Simulation summary

Crystal; System; Method; Remark; (-1/-2) charge transition level above the VBM of amorphous In2O3 [eV]
interstitial O near the a-HfO2/a-In2O3 interface; 1.1 Å into the amorphous In2O3 from interface 2, bonded to 2 In + 1 O at charge +2, bonded to 1 Hf + 3 In at charge -2; r2SCAN; "one site in one model; a metastable level in HSE06; the glass itself may hold the carrier; includes a wider rearrangement of the stack; the defect moves or rebonds away from this site; not converged with the cell's size; the same calculation in HSE06 missed its lab check"; 0.67